MnCrSb$_{2}$O$_{8}$ (Cmmm), for T = 600 K by r2SCAN+U => median phonon group velocity (heat-carrying modes, minimum-κ direction) 2.7 km/s, median lifetime of phonons carrying heat along the worst-conducting direction 5.9 ps